Compound & Space group & Functional & Calculated band gap [eV] \\
\hline
TiTe2Se & P2_1/m, #11 & HSE12 & 0.00 \\